- amorphous Si4O5N2, reaction Si-O + HBr → Si-Br + H-O of one molecule with one Si-O bond, at one 1.64 Å bond picked for a low transition state and for a low product, with the attacked Si bonded to 3 O and 1 N, and the leaving O to 2 Si at an angle of 94° to the bond: r2SCAN+rVV10 (remark: barely checked against measurements; a learned potential made the glass; probably about 0.2 eV too low, to judge by coupled cluster on molecules) transition-state energy (relative to the free gas and the empty glass) -0.08 eV, activation barrier (from the molecule's lowest state beside the bond) 0.35 eV